Simulation summary

| formula | space group | functional | bulk elastic modulus [GPa] |
|---|---|---|---|
| SrAuAl3 | I4mm | DFT (PBEsol) | 74 |
| MgCd4Te5 | I-4m2 | PET-OMAD-S (machine-learned potential) | 39 |
| Heusler HfRu2Sn | Fm-3m | DFT (PBEsol) | 222 |
| Al2BP3 | I-4m2 | DFT (PBEsol) | 104 |
| YCuAl5 | P4/mmm | HSEsol | 87 |
| Sc6Ga2N | Fm-3m | PET-OMat-S (machine-learned potential) | 81 |
| BaGeAs2O8 | C2/m | DFT (PBEsol) | 65 |
| InGa3As2Sb2 | R3m | DFT (PBEsol) | 54 |
| Ca4Mg2SSe5 | C2/m | DFT (PBEsol) | 56 |
| Hf2Al | P-62m | hybrid DFT (HSE06) | 113 |
| Cd9InSb2 | P-3m1 | MACE-MPA-0 (machine-learned potential) | 32 |
| ScZn3GaSe6 | R3m | DFT (PBEsol) | 55 |